Calculated properties

Calculations on In2S5 (P21/c) with DD-r²SCANH with spin-orbit coupling yield an excess of the least direct gap over the band gap by DD-r2SCANH of 0.09 eV. With DD-r²SCANH with spin-orbit coupling, we obtain for the indium aluminum antimonide InAl2Sb3 (Cc, No. 9) an excess of the least direct gap over the band gap by DD-r2SCANH of 0.00 eV.